Simulation summary

Q: What does r2SCAN+rVV10 give for monoclinic ErTl2Br5 in C2/c?
A: The volume is 33 Å³/atom.

Q: What does HSE give for cubic SnHfEuRaO6 in F-43m?
A: The computed band gap is 3.1 eV.